Computed values

KSc₄As₂Te₃ in P6₃/mmc
functional: r²SCAN
surface energy γ of the lowest-energy face in its most stable termination: 0.52 J/m^2

CsSc₇Ir₄Pt₄Al₃Te₂ in Pmmm
functional: r²SCAN
surface energy γ of the lowest-energy face in its most stable termination: 0.25 J/m^2
work function ϕ of the energetically favoured termination of the easiest-to-form crystal face: 0.79 eV

SrTh₃RuS₃ in Pm-3m
functional: r²SCAN+rVV10
surface energy γ of the lowest-energy face in its most stable termination: 0.72 J/m^2
work function ϕ of the energetically favoured termination of the easiest-to-form crystal face: 2.39 eV

Ta₂Se in P4/nmm
functional: r²SCAN+rVV10
surface energy γ of the lowest-energy face in its most stable termination: 0.27 J/m^2
work function ϕ of the energetically favoured termination of the easiest-to-form crystal face: 3.76 eV

Sr₂YS₃ in P-3m1
functional: r²SCAN+rVV10
surface energy γ of the lowest-energy face in its most stable termination: 0.67 J/m^2
work function ϕ of the energetically favoured termination of the easiest-to-form crystal face: 1.86 eV

Sr3LaO4 in Pm-3m
functional: r²SCAN+rVV10
surface energy γ of the lowest-energy face in its most stable termination: 0.59 J/m^2
work function ϕ of the energetically favoured termination of the easiest-to-form crystal face: 2.94 eV

HoHfPt₆ in P4/mmm
functional: r²SCAN
surface energy γ of the lowest-energy face in its most stable termination: 1.80 J/m^2
work function ϕ of the energetically favoured termination of the easiest-to-form crystal face: 4.51 eV
Pt fraction of the lowest-energy surface in top view: 74 %

CaHf₃N₄ in Cmmm
functional: r²SCAN
surface energy γ of the lowest-energy face in its most stable termination: 0.97 J/m^2
work function ϕ of the energetically favoured termination of the easiest-to-form crystal face: 1.35 eV

La₄CuGaAs₂F₂ in P6₃/mmc
functional: PBEsol
surface energy γ of the lowest-energy face in its most stable termination: 0.48 J/m^2
work function ϕ of the energetically favoured termination of the easiest-to-form crystal face: 1.94 eV

CsSc₁₂Si₂Te₁₂ in P2/m
functional: r²SCAN+rVV10
surface energy γ of the lowest-energy face in its most stable termination: 0.37 J/m^2

Hf₃AlB₄ in P-6m2, element: Al
functional: r²SCAN
surface energy γ of the lowest-energy face in its most stable termination: 1.92 J/m^2
work function ϕ of the energetically favoured termination of the easiest-to-form crystal face: 4.07 eV
Al fraction of the lowest-energy surface in top view: 93 %

CsTa₃Te₃ in P2₁/m
functional: r²SCAN+rVV10
surface energy γ of the lowest-energy face in its most stable termination: 0.25 J/m^2